First-principles data

r2SCAN+rVV10 run on polar orthorhombic (Pca21) HfO2 with Gd on 12.5% of the cation sites and compensating vacancies on 3.12% of the O sites, (111) film at 0% biaxial strain, one quasi-random Hf28Gd4O62 cell finished: mean Bader charge on Gd atoms = 2.21 e, mean Bader charge on Hf atoms = 2.72 e, mean Bader charge on O atoms = -1.37 e